Computed values

Pd$_{3}$BeH (P4/mmm, no. 123); r2SCAN; lowest optical phonon frequency at Γ: 81 cm^-1; frequency of the highest optical mode at q = 0 neglecting LO–TO splitting: 447 cm^-1